DFT (PBEsol) predicts that (Sr, Si)-codoped w-GaN with Sr on 25% and Si on 25% of cation sites (zero stress, one Ga$_{24}$Sr$_{12}$Si$_{12}$N$_{48}$ special quasirandom structure (SQS)) (remark: the same calculation in r2SCAN+rVV10 missed its lab check) has an optical permittivity perpendicular to c of 6.13 and an optical permittivity along c of 6.18.

r2SCAN+rVV10 predicts that cation-substituted wurtzite AlN with 25 Mg and 25 Hf atoms per 100 cation sites and the dopants filling neighboring c-plane layers one at a time (relaxed lattice, Al$_{24}$Mg$_{12}$Hf$_{12}$N$_{48}$ simulation cell) (remark: this method missed its lab check) has an optical permittivity perpendicular to c of 5.08 and an optical permittivity along c of 5.12.

DFT-LDA predicts that wurtzite-type ZnO with cadmium substituted on 8.33% of the cation sites ((0001) film, ε$_{xx}$ = ε$_{yy}$ = 0%, single SQS cell (Zn$_{44}$Cd$_{4}$O$_{48}$)) (remark: the same calculation in r2SCAN+rVV10 missed its lab check) has an optical permittivity perpendicular to c of 5.44 and an optical permittivity along c of 5.45.

r2SCAN+rVV10 gives wurtzite GaN with Ca on 16.7% of the cation sites and Zr on 16.7% of the cation sites ((0001) film at 0% biaxial strain, one quasi-random Ga32Ca8Zr8N48 cell) (remark: this method missed its lab check) an optical permittivity perpendicular to c of 5.96 and an optical permittivity along c of 6.06.